| compound | space group | case | theory | remark | result |
|---|---|---|---|---|---|
| SiC | P63mc | recoiling Si atom, 4H polytype, on one of the polytype's inequivalent sites, bonded to 4 C, 192-atom cell at 0 K, kicked about 3° off [000-1], 68° from pointing at a bonded neighbour, on a line that passes 0.2 Å from the C atom 3.1 Å ahead, one trajectory after a recoil of 42.8 eV | r2SCAN molecular dynamics | - | PE at 37.72 fs, referenced to the perfect lattice 29.02 eV; PE at 54.44 fs, referenced to the perfect lattice 29.41 eV; PE at 81.97 fs, referenced to the perfect lattice 17.98 eV; PE at 122.39 fs, referenced to the perfect lattice 22.84 eV; PE at 185.06 fs, referenced to the perfect lattice 20.05 eV; PE at 275.85 fs, referenced to the perfect lattice 18.70 eV |
| S2 W1 | - | W primary knock-on atom (PKA), 2H polytype, bonded to 6 S, 150-atom cell at 0 K, at r2SCAN+rVV10's lattice, kicked about 3° off [-1010], 38° from pointing at a bonded neighbour, on a line that passes 1.5 Å from the S atom 1.9 Å ahead, one trajectory after a recoil of 32.6 eV | HSE06 on r2SCAN geometries | not checked against measurements; may be off, as a trajectory didn't conserve energy well | trajectory maximum of E_pot − E_pot(perfect crystal) 28.20 eV |